DFT results

[r2SCAN+rVV10] Ge(111) with a single hydrogen atom chemisorbed on each first-layer germanium atom, etch step (*Ge)SiI3 + H2O(g) → *GeH + SiI3(OH)(g) (H2O breaking the last Si-Ge back bond), cell area 1.25 nm²: Si-O distance at the transition state (a bond that the reaction forms) = 1.79 Å, Ge-H distance at the transition state (a bond that the reaction forms) = 2.12 Å, scissile O–H bond length in the transition structure = 1.03 Å, scissile Si–Ge bond length in the transition structure = 3.26 Å, lower-bound value of the transition structure's imaginary frequency = 203 cm⁻¹